First-principles data

CoNiGe₂ [P2₁]; revPBE; N(E) within ~0.2 eV of EF: 0.503 states/eV per atom
HfWZr2Si4 [Pm], on the lattice of HfWTi2Si4; LAK; N(E) within ~0.2 eV of EF: 0.396 states/eV per atom
CuCdGaO₃ [P3m1], at 12 GPa; LDA (remark: doubtful: the average over energy may be far from the value at the Fermi level itself, and can even change the other way); N(E) within ~0.2 eV of EF: 0.628 states/eV per atom
GeTiCSn [Pmm2]; PBE; N(E) within ~0.2 eV of EF: 0.627 states/eV per atom; average electron speed at the Fermi level: 3.787 10⁵ m/s
TaW3Ag [Cm], +2% uniaxial strain along [001]; r²SCAN+rVV10 (remark: doubtful: the average over energy may be far from the value at the Fermi level itself, and can even change the other way); N(E) within ~0.2 eV of EF: 0.623 states/eV per atom
TiSnSe₄, two-dimensional crystal; PW91 (remark: doubtful); N(E) within ~0.2 eV of EF: 0.233 states/eV per atom
SnZrSSe3 [Pm], on the lattice of SnPtSSe3; r²SCAN+D3(BJ); N(E) within ~0.2 eV of EF: 0.110 states/eV per atom
MnNbAs₂ [P-3m1], +2% biaxial strain in the (0001) plane; PBEsol; N(E) within ~0.2 eV of EF: 0.701 states/eV per atom; average electron speed at the Fermi level: 3.055 10⁵ m/s; spin polarization near EF: -24.33 %; highest spin magnetic moment among all atomic sites: 2.299 μ_B; E_strain: 4.455 meV per atom; average of the two in-plane principal stresses (tension taken as positive): 1.878 GPa